DFT results

| Compound | Symmetry | System | Method | Remark | Result | experiment |
|---|---|---|---|---|---|---|
| Au3NaS2 | Fd-3m | - | DFT-LDA | without LO-TO splitting | top zone-centre optical mode 332 cm^-1 | - |
| SnGe2Se3 | Cm | (001) in-plane biaxial strain of +1.6% | GGA-PBE | - | average volume per atom 25.8 Å³/atom | - |
| InYSr2Se5 | Cmc21 | - | MACE-MPA-0 (machine-learned potential) | - | incompressibility 35 GPa | - |
| ordered Hf0.25Zr0.25Ti0.5GeSi | C2 | +1.2% uniaxial strain parallel to [100] | GGA-PBEsol | - | density of states within about 0.4 eV of the Fermi energy 0.353 states/eV per atom; energy difference ΔE with respect to the unstrained lattice 2.045 meV/atom; tension-positive uniaxial stress 3.926 GPa | - |
| cubic TiBaO3 | Pm-3m | sheared by +5.4% between the [001] and [110] axes | MS2 | - | effective mass of electrons 0.60 mₑ | TiBaO3 (P4mm): electron mass 6.5 m_e (n-type) |
| ordered MgSnS0.5Te1.5 | Pmmm | - | GGA-PBEsol | - | formation energy per atom -0.58 eV atom⁻¹ | - |
| ordered Sn0.25Ge0.125Si0.625 | Cm | - | GFN1-xTB (tight binding) | - | Debye temperature from elastic constants 322.3 K | - |
| WTaSe4 | - | nanosheet, in-plane ε_xx = ε_yy = +2.25% | PET-OMAD-S (machine-learned potential) | - | energy difference ΔE with respect to the unstrained lattice 12.35 meV/atom; mean in-plane 2D stress (positive = tensile) 2.634 N/m | - |
| Nb3TaCN3 | R3m | - | GGA-PBE | - | lattice parameter along the a axis 3.142 angstrom; c 30.75 angstrom; D_calc 9.733 g cm⁻³; ⟨d_NN⟩ 2.196 angstrom | - |
| ordered W0.5Mo0.5SSe | P3m1 | (0001) in-plane biaxial strain of +2% | r²SCAN+rVV10 | - | average volume per atom 19.9 Å³/atom | - |
| RbSn2Sb3O12 | R-3 | - | DFT-LDA | doubtful: it includes the strain energy of another functional's geometry | formation energy per atom -1.56 eV atom⁻¹ | - |
| TiSrN2 | P4/nmm | under 10 GPa | GGA-PBEsol | doubtful | static dielectric constant κ 27.8 | - |
| GeSi2C3 | P63mc | in the SnSi2C3 lattice | PET-OMat-S (machine-learned potential) | - | incompressibility 115 GPa | - |
| PbAg2 | Fm-3m | - | GGA-PBE | - | average volume per atom 25.9 Å³/atom | - |
| bct Sn | I4/mmm | -2.4% uniaxial strain along [100] | AM05 | - | density of states within about 0.2 eV of the Fermi energy 0.534 states/eV per atom; average v_F 15.27 10⁵ m/s; tension-positive uniaxial stress -0.714 GPa | - |
| In6N5P | P3m1 | - | PET-OMAD-S (machine-learned potential) | - | lowest optical-branch frequency at the BZ center (negative for an imaginary mode) 35.81 cm^-1 | - |
| MoNb2TiN4 | P3m1 | - | GGA-PBE | - | average volume per atom 10.4 Å³/atom | - |
| Sn6Cu5Co | P-3m1 | - | GGA-PBEsol | doubtful: it includes the strain energy of another functional's geometry | formation energy per atom -0.05 eV atom⁻¹ | - |
| AlFeO3 | R-3 | - | PBE+U | - | lattice parameter along the a axis 4.957 angstrom; c 13.58 angstrom | - |
| antiperovskite RhFe3N | - | (001) in-plane biaxial strain of +0.5% | MACE-MPA-0 (machine-learned potential) | - | energy difference ΔE with respect to the unstrained lattice 0.440 meV/atom; average in-plane stress (σ_xx + σ_yy)/2 (tensile > 0) 1.214 GPa | - |
| Al2PSb | P3m1 | - | PET-OMAD-S (machine-learned potential) | - | average volume per atom 24.5 Å³/atom | - |
| GaPO4 | C2221 | +1.6% strain along the [010] axis, no transverse cell relaxation | GGA-PBEsol | - | ⟨d_NN⟩ 1.589 angstrom; minimum first-shell coordination distance d_min of P 1.541 angstrom; d_max from P to its first coordination shell 1.543 angstrom | - |
| NbReS2Se2 | P3m1 | - | GGA-PBE | - | density of states within about 0.2 eV of the Fermi energy 0.726 states/eV per atom; degree of spin polarisation around E_F 12.66 %; maximum atom-resolved spin moment 0.307 μ_B | - |
| Pb4MnS2Te3 | C2/m | +1% biaxial strain in the (001) plane | GGA-PBEsol | - | magnetization M 0.50 Bohr magnetons per atom | - |